{"compound": "Rb2O", "space_group": "No. 166", "method": "HISS+SOC", "remark": "doubtful: it relaxed to a cell whose proportions differ from the given one's by over 8%", "calculated band gap [eV]": 1.99}
{"compound": "ZrTe2", "space_group": "No. 186", "system": "+2.4% uniaxial strain along [11-20]", "method": "OFR2", "calculated band gap [eV]": 0.00}
{"compound": "VW3", "space_group": "No. 71", "method": "MS-B86bl", "calculated band gap [eV]": 0.00}
{"compound": "CuMo8", "space_group": "No. 139", "system": "+1.5% uniaxial strain along [110]", "method": "HSE06", "calculated band gap [eV]": 0.00}
{"compound": "BeTl2GeTe4", "space_group": "Fmm2", "method": "HSE06", "calculated band gap [eV]": 0.24}
{"compound": "La4PtO8", "space_group": "No. 65", "system": "at 1.5 GPa", "method": "r2SCAN+D3(BJ)-ATM", "calculated band gap [eV]": 2.18}
{"compound": "TiMoCo3Pt3", "space_group": "No. 115", "system": "-0.75% biaxial strain in the (001) plane", "method": "PBEsol+DMFT", "calculated band gap [eV]": 0.00}
{"compound": "C12H24N2S2", "space_group": "P-1", "system": "at 4.5 GPa", "method": "GW (G0W0@r2SCAN)", "calculated band gap [eV]": 3.99}
{"compound": "cubic CaSiO3 perovskite", "space_group": "No. 221", "system": "at 6 GPa", "method": "HSE06", "calculated band gap [eV]": 6.22}
{"compound": "NbW2MoS8", "space_group": "No. 25", "method": "PBEsol+DMFT", "calculated band gap [eV]": 0.00}
{"compound": "Y3SiN", "space_group": "No. 63", "system": "+1% biaxial strain in the (001) plane", "method": "WC", "calculated band gap [eV]": 0.00}
{"compound": "Se", "space_group": "No. 166", "method": "rev-vdW-DF2", "calculated band gap [eV]": 0.00, "measured": "Se (hexagonal, P3121): band gap = 1.74 eV (300 K)"}
{"compound": "Ni4BGe", "space_group": "P4/mmm", "system": "on the lattice of Ni4BSi", "method": "LDA", "calculated band gap [eV]": 0.00}
{"compound": "C12H10P2Te2", "space_group": "No. 1", "system": "at 4 GPa", "method": "rVV10", "calculated band gap [eV]": 0.36}
{"compound": "Ca4BiS2Cl", "space_group": "I4/mmm", "method": "OFR2", "calculated band gap [eV]": 1.27}
{"compound": "Sc2C3N6", "space_group": "No. 167", "system": "at 5 GPa", "method": "HSE06", "calculated band gap [eV]": 4.60}
{"compound": "La2InO2", "space_group": "I4/mmm", "system": "+0.8% biaxial strain in the (001) plane", "method": "r2SCAN", "calculated band gap [eV]": 0.00}
{"compound": "NbTi2Si2C5", "space_group": "No. 156", "method": "HSE06", "calculated band gap [eV]": 0.00}
{"compound": "LaCoIn5", "space_group": "P4/mmm", "system": "+2.25% shear strain between [100] and [001]", "method": "r2SCAN", "calculated band gap [eV]": 0.00}
{"compound": "C16H4Cl4N4", "space_group": "No. 2", "system": "at 1 GPa", "method": "r2SCAN+D3(BJ)", "calculated band gap [eV]": 1.68}
{"compound": "Mg2ScSbN4", "space_group": "Pmn21", "method": "GW (G0W0@PBEsol)", "calculated band gap [eV]": 3.49}
{"compound": "Sc4ZrN5", "space_group": "No. 87", "system": "+1% biaxial strain in the (100) plane, other dimensions held", "method": "HSE06", "calculated band gap [eV]": 0.00}
{"compound": "Al3GaO4", "space_group": "No. 5", "system": "+2% biaxial strain in the (001) plane", "method": "LDA", "calculated band gap [eV]": 2.32}
{"compound": "BaNiPb3", "space_group": "No. 107", "method": "BEEF-vdW", "calculated band gap [eV]": 0.00}